SevenNet-0 (machine-learned potential) predicts that Ag3 Co2 Hf3 (P-62m) has a formation energy of -0.2 eV/atom.
SCAN+rVV10 predicts that Ba2Cu2Cr2TeS5 (Pm) has a largest spin moment on one atom of 3.070 μB.
HSE06+D3 gives C1 Se2 (Cmce) (0.5 GPa) a calculated smallest direct gap of 2.934 eV.
GGA-PBEsol predicts that Ba1 Cr1 O6 Sn1 Sr1 (F-43m) (+1.5% biaxial strain parallel to (001)) has a net magnetic moment of 0.2 μB/atom.